Calculated properties

Formula, Case, Method, Shortest nonbonded H···Co distance between adsorbate H and surface Co [Å]
"Mo(C6H6)2 on (1×1)-H/Co(0001), H at fcc sites", associative (non-dissociative) adsorption at 1.19 nm⁻², r2SCAN+rVV10, 2.90